First-principles data

Task: estimate the DFT-PBE result for VTiGeSi3 (C2).
Answer: electronic DOS in a window of about ±0.2 eV centered on the Fermi energy 0.345 states/eV per atom

Task: estimate the DFT-PBEsol result for ε-TiH2 (I4/mmm) (+0.8% biaxial strain in the (001) plane).
Answer: electronic DOS in a window of about ±0.2 eV centered on the Fermi energy 0.328 states/eV per atom, ⟨v_F⟩ 2.803 10⁵ m/s, strain-induced change in total energy 0.304 meV per atom and average in-plane normal stress (+ tensile, − compressive) 1.421 GPa

Q: What does DFT-PBE give for the manganese platinum telluride MnPtTe2 (Pmma) (-1% [100] uniaxial strain)?
A: The electronic DOS in a window of about ±0.2 eV centered on the Fermi energy is 0.722 states/eV per atom, the electron spin polarization in an energy window around E_F is -14.98 % and the largest on-site spin moment is 2.957 μB.

Q: What does DFT-r2SCAN give for Pb3C2Ge (I-4m2)?
A: The electronic DOS in a window of about ±0.2 eV centered on the Fermi energy is 0.275 states/eV per atom.

Task: estimate the LAK result for the Ti-Co-Ag-Al compound TiCoAgAl (P4mm).
Answer: electronic DOS in a window of about ±0.2 eV centered on the Fermi energy 0.628 states/eV per atom, ⟨v_F⟩ 3.528 10⁵ m/s, electron spin polarization in an energy window around E_F 44.11 % and largest on-site spin moment 1.315 μB

Q: What does DFT (LDA) give for Mg2CuZnO4 (Amm2)?
A: The electronic DOS in a window of about ±0.2 eV centered on the Fermi energy is 0.487 states/eV per atom, the electron spin polarization in an energy window around E_F is -85.21 % and the largest on-site spin moment is 0.580 μB.

Task: estimate the DFT-PBE result for the Ti-V-Al compound TiVAl2 (Pmmm) (constrained to the TiVSi2 lattice).
Answer: electronic DOS in a window of about ±0.2 eV centered on the Fermi energy 0.779 states/eV per atom and ⟨v_F⟩ 3.576 10⁵ m/s

Task: estimate the DFT-PBEsol result for the Pd-Cu-Sn compound PdCu5Sn2 (Pm) (-1% [100] uniaxial strain).
Answer: electronic DOS in a window of about ±0.2 eV centered on the Fermi energy 0.309 states/eV per atom, strain-induced change in total energy 0.509 meV per atom and σ_uniaxial (tensile > 0) -1.253 GPa

Q: What does DFT-PBEsol give for a 2D sheet of Sc4COCl4 (+3% in-plane biaxial strain)?
A: The electronic DOS in a window of about ±0.2 eV centered on the Fermi energy is 0.333 states/eV per atom, the strain-induced change in total energy is 16.97 meV per atom and the mean in-plane 2D stress (positive = tensile) is 4.556 N/m.

Q: What does DFT-PBEsol give for GaAl (R-3m)?
A: The electronic DOS in a window of about ±0.2 eV centered on the Fermi energy is 0.398 states/eV per atom and the ⟨v_F⟩ is 14.18 10⁵ m/s.

Q: What does DFT (LDA) give for SbMoN (P4/nmm)?
A: The electronic DOS in a window of about ±0.2 eV centered on the Fermi energy is 0.284 states/eV per atom.

Q: What does LDA (VWN) give for rock-salt TaC (Fm-3m) (pressure: 3 GPa)?
A: The electronic DOS in a window of about ±0.2 eV centered on the Fermi energy is 0.313 states/eV per atom and the ⟨v_F⟩ is 9.569 10⁵ m/s.

Q: What does DFT (LDA) give for Fe2CoNi (P2/m) (-2.4% biaxial strain in the (100) plane)?
A: The electronic DOS in a window of about ±0.2 eV centered on the Fermi energy is 1.143 states/eV per atom, the electron spin polarization in an energy window around E_F is -57.39 % and the largest on-site spin moment is 2.486 μB.

Task: estimate the DFT-PBE result for the lanthanum nickel bismuth silicide LaNi2BiSi (I4mm) (constrained to the LaNi2SnSi lattice).
Answer: electronic DOS in a window of about ±0.2 eV centered on the Fermi energy 0.540 states/eV per atom

Task: estimate the DFT-PBEsol result for the zirconium molybdenum nitride ZrMoN2 (P-6m2) (pressure: 2.5 GPa).
Answer: electronic DOS in a window of about ±0.2 eV centered on the Fermi energy 0.531 states/eV per atom and ⟨v_F⟩ 2.679 10⁵ m/s

Q: What does r²SCAN+rVV10 give for the niobium molybdenum selenide NbMoSe4 (Cm) (+1.5% [100] uniaxial strain)?
A: The electronic DOS in a window of about ±0.2 eV centered on the Fermi energy is 0.537 states/eV per atom.